First-principles data

β-N4Si3, complex formed by the H interstitial and a substitutional C impurity at the N site, charge -1, spin 1/2, on the N site with 3 Si at a mean 1.74 Å, about Cs symmetry, nucleus: N with 3 Si at 1.71 to 1.74 Å, 1.74 Å from the atom with the most spin, mean of 2 alike, the lower in isotropic coupling's size of 2 such
functional: HSE
remark: this charge is never the stable one
principal ¹⁴N hyperfine value (smallest in size): 12.4 MHz
principal ¹⁴N hyperfine value (middle in size): 12.5 MHz
principal ¹⁴N hyperfine value (largest in size): 15.8 MHz
core-polarization part of the isotropic ¹⁴N hyperfine coupling: -0.54 MHz